Calculated properties

crystal  space group  system  measured  method  remark  result
orthorhombic MgB12C2(010) slab  Imma, orthorhombic  top layer half a layer of Mg, then BC, from the bulk band edges  -  r²SCAN  -  valence band maximum below the vacuum level 5.23 eV
švenekite (CaH4As2O8)  -  (1-10) facet, top layer H, then O, from the bulk band edges  -  r²SCAN  -  valence band maximum below the vacuum level 7.75 eV
Ag  -  isolated Ga impurity  -  r²SCAN  it replaces Ag  enthalpy of solution from the pure element 0.00 eV; heat of solution ΔH_sol at the solubility limit 0.07 eV; volume difference relative to the pure host -1.4 Å³ per solute atom; vacancy–solute binding energy at the most strongly binding neighbor site 0.07 eV
orthorhombic Cd3SeS2  Fdd2, orthorhombic  sulfur-on-cadmium antisite (SCd), site 16b at 0.01 0.08 0.5  -  r²SCAN+rVV10 with HSE06 band edges  -  number of unpaired electrons (q = +2) 0.00; number of unpaired electrons (q = +1) 1; number of unpaired electrons (q = 0) 0.00; number of unpaired electrons (q = -1) 1; number of unpaired electrons (q = -2) 0.00
2H-CuInO2  P63/mmc  interstitial Cu, in the growth that favours it most  -  r²SCAN with HSE06 band edges  -  E_form at the VBM (q = +1) 0.68 eV; E_form at the VBM (q = 0) 2.26 eV
CaGa2Se4  Fddd  Ho on Ca's site, site 8a at 0.12 0.12 0.12, in the growth that favours it most  -  r²SCAN with HSE06 band edges  -  formation energy with the Fermi level at midgap 0.56 eV
Co3Ga2Ge  Cmmm  dilute Pd solute  -  r²SCAN  it replaces Co  heat of solution ΔH_sol at the solubility limit 0.59 eV; volume difference relative to the pure host 7.6 Å³ per solute atom
tetragonal SrAu2O4(101) slab  I41/a, tetragonal  top layer half a layer of Au, then Sr, from the bulk band edges  -  r²SCAN  -  CBM depth below vacuum 3.35 eV
triclinic Cs2In2(Te4O10)(TeO3)2(11-1) slab  P-1, triclinic  top layer O, then O (out of CsO2), CsO (out of CsO2) and Te  -  r²SCAN  -  perpendicular relaxation of the outermost oxygen atoms away from the slab's central plane 0.00 Å
monoclinic GaAlO3  C2/m  Al on Ga's site, in the growth that favours it most  -  r²SCAN with HSE06 band edges  -  formation energy with the Fermi level at midgap -0.01 eV
monoclinic FeTaTe2  Cm, monoclinic  -  -  r²SCAN+rVV10  -  electrostatic potential step across the monolayer 0.13 eV; layer thickness between outermost atomic planes 3.56 Å; strain ε of the layer when freed from the bulk 0.0 %; bulk interlayer spacing 6.82 Å; shortest interlayer contact distance d_min 4.00 Å
Mg0.733Zn0.267SiAs2  I-42d  random alloy  -  r²SCAN  -  E_f -0.38 eV/atom
MoS2  P63/mmc  (0001) surface, ending in S over Mo, from the bulk band edges  MoS2 (P63/mmc): electron affinity = 4 eV  HSE  -  CBM depth below vacuum 4.21 eV
α-KHF2  I4/mcm, tetragonal  substitutional strontium impurity at the potassium site (SrK), in the growth that favours it most  -  r²SCAN with HSE06 band edges  -  formation energy with the Fermi level at midgap 0.36 eV
wurtzite-derived MgGeN2  -  substitutional terbium impurity at the magnesium site (TbMg)  -  HSE  4f levels left out  trap level E_t − E_v (+/0) 4.09 eV; trap depth E_c − E_t (+/0) 0.05 eV
Sc2O2S  P63/mmc  interstitial O  -  HSE  further charges may be stable  trap level E_t − E_v (0/2−) 1.55 eV; trap depth E_c − E_t (0/2−) 1.64 eV
MgCdSe2  R3m  Li on Mg's site  -  r²SCAN+rVV10 with HSE06 band edges  further charges may be stable  emission FWHM at 300 K for electron capture in charge state 0 0.38 eV
LaNi2Si  R-3m  (10-11) surface, ending in half a plane of Si over Ni  -  r²SCAN  -  E_vac − E_F 4.02 eV
triclinic Cs2Li2GeO4(001) slab  P-1, triclinic  top layer Cs, then O  -  r²SCAN  -  half the trace of the surface stress tensor (tensile positive) 0.7 N/m
PuGa2  P6/mmm  (10-11) surface, ending in Ga over Pu  -  r²SCAN  -  half the trace of the surface stress tensor (tensile positive) 1.0 N/m
δ-GaSe  -  substitutional bromine impurity at the selenium site (BrSe), site 2a at 0 0 0.36, in the growth that favours it most  -  r²SCAN+rVV10 with HSE06 band edges  -  formation energy with the Fermi level at midgap 1.07 eV
4H-AlN(10-10) slab  P63mc, hexagonal  top layer AlN, then Al2N2, from the bulk band edges  -  HSE  -  valence band maximum below the vacuum level 6.70 eV
triclinic C14H13N5OZn  P-1, triclinic  (N_O + O_N) defect complex, charge: 0  -  r²SCAN+rVV10  -  formation energy of a pair of neighbouring anti-site defects 2.40 eV
alpha-PbO2-type SnO2  -  substitutional fluorine impurity at the oxygen site (FO)  -  r²SCAN with HSE06 band edges  -  trap level E_t − E_v (+/0) 3.11 eV; trap depth E_c − E_t (+/0) 0.02 eV